Computed values

PBEsol run on Fe4NiPt, (110) film, about 8 Å thick (on the ordered crystal's own axes), with Cu for the outermost Fe finished: N(E) within ~0.2 eV of EF = 0.751 states/eV per atom, spin polarization P close to the Fermi level = -51.81 %, largest single-site spin moment (m_max) = 2.739 μ_B
HSE06 run on CaCu2Ge2Sc (space group P-3m1, trigonal), Ga dopant on a Ge site, 25% Ga finished: N(E) within ~0.4 eV of EF = 0.292 states/eV per atom
vdW-DF2 run on La3Pd2Sn4 (space group C2/m), Lu substituting for La (8-fold site), 1 in 12 (remark: doubtful: it includes the strain energy of another functional's geometry) finished: substitution energy E_sub = 1.02 eV
r²SCAN+SOC run on CY2 (space group Fd-3m, cubic) finished: formation energy = -0.46 eV/atom
B1WC run on AgAs5Ba8 (space group I-4, tetragonal), Ge dopant on an As site (site 1 of 2), 10% Ge (remark: doubtful: differences from other cells or methods may come from unequal k-meshes, smearings or other settings) finished: largest single-site spin moment (m_max) = 0.229 μ_B
PET-OMat-S (machine-learned potential) run on V3SnGe5 (space group C2) finished: bulk modulus B0 = 131 GPa
PBEsol run on Au5CoIn2 (space group Pm, monoclinic) finished: magnetic moment = 0.16 μB per atom
LDA run on cubic antiperovskite Ca3OSi, Sb dopant on a Si site, 1 in 7 finished: calculated HOMO-LUMO gap = 0.000 eV
HSE06 run on Pd6ZnIn5 (space group C2/m) (remark: doubtful: it includes the strain energy of another functional's geometry) finished: formation energy = -0.71 eV/atom
HSE06 run on Hg3Zn5S8 (space group Pm), neutral S vacancy (site 7 of 8), 32-atom cell, from the pure elements (remark: doubtful: it includes the strain energy of another functional's geometry) finished: E_form = 2.24 eV
PBEsol run on CoAuSn6 (space group R-3) finished: N(E) within ~0.4 eV of EF = 0.529 states/eV per atom
HSE06+D3(BJ) run on GeO6Pd2 (space group C2/m, monoclinic), sheet, 3 layers finished: calculated direct band gap = 3.274 eV, directionally averaged hole effective mass (harmonic mean) = 2.236 mₑ
r²SCAN run on ScHfAg4 (space group P4/mmm), neutral Sc vacancy, 24-atom cell, from the pure elements finished: E_form = 2.59 eV
LDA run on Au5Pd4 (space group Immm, orthorhombic) (remark: doubtful: it includes the strain energy of another functional's geometry) finished: formation energy = -0.03 eV/atom
PBEsol run on AuTi4Zn (space group P4/mmm, tetragonal), (110) slab, 4.2 Å film finished: work function Φ = 4.15 eV
PBEsol run on Ba4Ge9Si2Sn (space group Cm, monoclinic) finished: formation energy = -0.36 eV/atom